1. bond-breaking step RhCl(CO)2* → Rh(CO)2* + chlorine adatom on rhodium (211) with a preadsorbed CO density of 7.5 nm⁻², 1.07 nm² surface supercell: optB88-vdW//rev-vdW-DF2 (remark: the same calculation in rev-vdW-DF2 missed its lab check on clean surfaces' barriers) intrinsic activation energy of the surface step, from the adsorbed reactant 0.71 eV
2. bare C54-phase TiSi2(001), surface Ti atom (bonded to 8 Si, and to Cl and Mo of the adsorbate; level with the adsorbate-free surface's top heavy atom; one of 2 alike) beside reacted MoCl5 (split into Cl3Mo (on Si and Ti) and 2 × Cl (on Ti)), at a coverage of 0.64/nm²: r2SCAN ΔSCF on r2SCAN+rVV10 geometries (remark: its lab check passed, but had no case like this; the thin slab distorts; the surface is metastable, as it has a lower form; may be in another magnetic state; other products may be lower; may include a change of magnetic state) Ti 2p3/2 chemical shift referenced to the substrate's own Ti 2p3/2 line 0.22 eV, final-state component of the Ti 2p3/2 CLS (referenced to the substrate line) -0.76 eV
3. non-crystalline LaAlO3, one H2O molecule, most favorable site in one cell, center to nearest glass atom 2.4 Å before insertion, shortest contact after insertion 1.48 Å for H–O: r2SCAN+rVV10 (remark: not checked against measurements; a learned potential made the glass; for the intact gas, which may also react with the glass) E_sol (vs. free gas, < 0 if bound) -0.72 eV, E_sol(with ZPE) − E_sol(without ZPE) 0.10 eV
4. aniline adsorbed on bare IrO2(110), coverage 0.83 per nm², intact: rev-vdW-DF2 (remark: the same calculation in r2SCAN+rVV10 missed its lab check; the thin slab distorts) adsorption energy (negative if bound) -3.27 eV
5. reaction Co(tmeda)Cl2* → Co(CH3N(CH2)CH2CH2N(CH3)CH3)Cl2* + H* on Co/Si-terminated CoSi2(110), tmeda: tetramethylethylenediamine: optB88-vdW//rev-vdW-DF2 (remark: this method puts whole depositions too far uphill) energy of reaction with all species adsorbed separately -0.40 eV
6. perovskite CaTiO3 with 2 Pb for Ca in 8 formula units, one quasi-random cell, stress-free, space group P42mc, pseudocubic axes a ≤ b ≤ c: r2SCAN+rVV10 (remark: not checked against measurements) cell length a 3.833 Å, lattice parameter b 3.833 Å, c 3.899 Å, cell volume divided by the number of formula units 57.29 Å^3
7. a-In-Zn-O (cation ratio In:Zn = 1:2), Zn atom (neighbours O at 1.85, 1.89 and 1.98 Å; nearest metal Zn at 2.91 Å; 2.8 Å from the defect) at interstitial H (charge +1; as a hydroxyl; nearest metals Zn at 2.3 Å, In at 2.7 Å, Zn at 2.8 Å, In at 2.9 Å and Zn at 3.0 Å): LAK on r2SCAN geometries (remark: such values missed their lab check; a learned potential made the glass; includes a lasting rearrangement of the glass) ⁶⁷Zn C_Q 52.6 MHz, η_Q 0.46
8. the reaction NH3* → NH2* + H* on Sc/Si-terminated ScSi(010) (axes c < a < b): harmonic transition-state theory on RPBE//rev-vdW-DF2 200 °C forward rate constant, log10(k/s⁻¹) 2.3, 300 °C forward rate constant, log10(k/s⁻¹) 4.0, 400 °C forward rate constant, log10(k/s⁻¹) 5.3, log10 of the reverse rate coefficient in s⁻¹ per surface site at 300 °C, for unit coverages of the reacting species -1.7, log10 of the reaction probability per gas-surface collision at 300 °C -5.6
9. monoclinic HfO2 in P21/c, Tc on Hf's site, charge 0, spin 3/2, about C1 symmetry, nucleus: O with 1 Tc at 2.02 Å and 2 Hf at 2.10 to 2.16 Å, 2.02 Å from the atom with the most spin: r2SCAN on HSE06 geometries quadrupolar coupling constant χ of oxygen-17 -3.63 MHz, spin density integrated over the atom's Voronoi cell 0.096 electrons
10. non-crystalline MgSiO3, reaction Si-O + H2 → Si-H + H-O of one molecule with one Si-O bond, minimum over the sampled bonds of this type: rev-vdW-DF2 on r2SCAN+rVV10 geometries (remark: barely checked against measurements; a learned potential made the glass; probably about 0.2 eV too low, to judge by coupled cluster on molecules; the search is unsure in glasses with a metal) transition-state energy relative to the gas-phase molecule and pristine glass 1.56 eV
11. bare p(2×2)-reconstructed Si0.5Ge0.5(100) with buckled dimers, etch step ClF3(g) → ClF (near the surface, with no covalent bond to it) + F (on 1 Ge) + F (on 1 Si) (ClF3 breaking its Cl-F bond), 1.22 nm² supercell: r2SCAN+rVV10 (remark: a lower product lies off this path; one random arrangement of the alloy) ΔZPE_rxn (separated reactants → product) 0.01 eV
12. a-In-Ga-O (cation ratio In:Ga = 1:2), Ga atom (bonded to 4 O; 3.84 Å from the defect) at an O vacancy with one H 3.4 Å away (charge +1; as H on metal; the missing O was bonded to 1 In and 3 Ga; the metals nearest to the vacant site are Ga at 1.8 Å, Ga at 2.0 Å, Ga at 2.2 Å, In at 2.7 Å and Ga at 3.3 Å): LAK on r2SCAN geometries (remark: such values missed their lab check; a learned potential made the glass) nuclear quadrupole coupling constant C_Q of ⁷¹Ga 20.2 MHz
13. bare Pt(111), ordered monolayer of the carboxylic acid C13H23F3O2 (R-COOH → RCOO* + ½ H2, R = 12,12,12-trifluorododecyl), 4.28 molecules per nm², 2 per cell: BEEF-vdW on rev-vdW-DF2 geometries (remark: not checked against measurements) ΔE_rxn per molecule (vs uncoated surface + gas, negative if favourable) -0.73 eV, substrate work function before coating 5.92 eV
14. bond-breaking step SiCl3OH* → SiCl3* + OH* on the Mo/Si-terminated (110) slab of tetragonal MoSi2: r2SCAN+rVV10//rev-vdW-DF2 (remark: not checked against measurements) energy of reaction with all species adsorbed separately 0.21 eV
15. amorphous InGaZnO4 surface with 6.9 OH groups per nm², band of the O-H stretch of weakly hydrogen-bonded OH bonded to Ga (one mode per cell) at the reacting site before the step O-H* + Si(OEt)4 → O-Si(OEt)3* + EtOH, 1.2 nm² supercell: r2SCAN+rVV10 (remark: not checked against measurements; one small patch, and a learned potential made the glass) out-of-plane IR intensity per cell 1.0 km/mol
16. beta-Ga2O3 in C2/m, no. 12, Ca–H defect pair (Ca_Ga–H_i), Ga site with O coordination number 6 and average bond distance 2.00 Å, supercell moment 1 μB for charge +1, 0 μB for charge 0: DD-r2SCAN + one-dimensional multiphonon theory with HSE06 coupling (remark: the carrier changes its orbital on the way; the host also self-traps holes; from an extrapolated curve; near or past the s-wave limit, so it only shows fast capture; such values missed their lab check badly, and real capture can be far faster) hole-capture cross section of the 0 charge state at room temperature, direct multiphonon process 5.3e-14 cm²